With LAK on r2SCAN geometries, we obtain for an O atom (bonded to 2 Ga and 1 Zn; 3.63 Å from the defect) at an O vacancy holding two H (charge +2; as one H on metal and a hydroxyl; the missing O was bonded to 2 In and 2 Zn; nearest metals Zn at 1.7 Å, Zn at 1.9 Å, In at 2.9 Å, In at 3.4 Å and Ga at 3.5 Å) in a-InGaZnO$_{4}$ (cooling rate 270 K/ps) (remark: such values missed their lab check; a learned potential made the glass; includes a lasting rearrangement of the glass) a ¹⁷O quadrupolar coupling constant C_Q of 5.27 MHz. With LAK on r2SCAN geometries, we obtain for an O atom (neighbours Zn at 1.92 Å (which has 4 O), Zn at 1.95 Å (4 O), In at 2.15 Å (6 O), Ga at 2.19 Å (5 O); 3.09 Å from the defect) at an O vacancy holding one H (charge +1; as H on metal; the missing O was bonded to 1 Ga and 2 Zn; nearest metals Ga at 1.9 Å, Zn at 2.0 Å, Zn at 2.8 Å, Zn at 3.0 Å and Zn at 3.3 Å) in amorphous InGaZnO_x (In/Ga/Zn molar ratio 2/1/1) (remark: such values missed their lab check; a learned potential made the glass) a ¹⁷O quadrupolar coupling constant C_Q of 1.92 MHz and a quadrupole asymmetry parameter η of 0.72. Calculations on an O atom (bonded to 2 In and 2 Zn at 1.98 to 2.20 Å) in amorphous In-Zn-O with In:Zn = 1:3 (defect-free, quenched sample 1) with r2SCAN with semicore states (remark: such values missed their lab check; a learned potential made the glass) yield a ¹⁷O quadrupolar coupling constant C_Q of 2.21 MHz. With DFT (r2SCAN), we obtain for an O atom (bonded to 2 In and 2 Zn at 1.98 to 2.16 Å) in amorphous InGaZnO_x (In/Ga/Zn molar ratio 3/1/2) (defect-free, quenched sample 6) (remark: such values missed their lab check; a learned potential made the glass) a ¹⁷O quadrupolar coupling constant C_Q of 2.76 MHz and a quadrupole asymmetry parameter η of 0.55. Calculations on an O atom (bonded to 3 In and 1 Zn; 3.32 Å from the defect) at an O vacancy holding one H (charge +1; as H on metal; the missing O was bonded to 2 In and 1 Ga; nearest metals Ga at 2.0 Å, In at 2.4 Å, In at 2.7 Å, In at 3.1 Å and In at 3.3 Å) in amorphous InGaZnO_x (In/Ga/Zn molar ratio 10/1/1) with LAK on r2SCAN geometries (remark: such values missed their lab check; a learned potential made the glass) yield a ¹⁷O quadrupolar coupling constant C_Q of 1.98 MHz. Calculations on an O atom (bonded to 2 In and 1 Ga; 2.87 Å from the defect) at an O vacancy holding one H (charge +1; as H on metal; the missing O was bonded to 3 In; nearest metals In at 2.0 Å, In at 2.2 Å, In at 2.2 Å, Ga at 3.0 Å and Zn at 3.1 Å) in amorphous InGaZnO_x (In/Ga/Zn molar ratio 4/2/3) with DFT (r2SCAN) (remark: such values missed their lab check; a learned potential made the glass) yield a ¹⁷O quadrupolar coupling constant C_Q of 4.54 MHz and a quadrupole asymmetry parameter η of 0.73. With r2SCAN with semicore states, we obtain for an O atom (bonded to 1 Ga and 2 Zn at 1.83 to 1.96 Å) in amorphous In-Ga-Zn oxide (In:Ga:Zn = 1:3:2) (defect-free, quenched sample 2) (remark: such values missed their lab check; a learned potential made the glass) a ¹⁷O quadrupolar coupling constant C_Q of 5.06 MHz. With DFT (r2SCAN), we obtain for an O atom (bonded to 1 In and 2 Ga; to 2 In and 2 Ga without the defect; 2.85 Å from the defect) at interstitial H (charge -1; as H on metal; nearest metals Ga at 1.5 Å, In at 2.3 Å, In at 2.5 Å, In at 3.3 Å and Ga at 3.4 Å) in amorphous In-Ga-O with In:Ga = 3:1 (remark: such values missed their lab check; a learned potential made the glass; usually not the lowest form at this charge; includes a lasting rearrangement of the glass) a ¹⁷O quadrupolar coupling constant C_Q of 4.61 MHz and a quadrupole asymmetry parameter η of 0.49.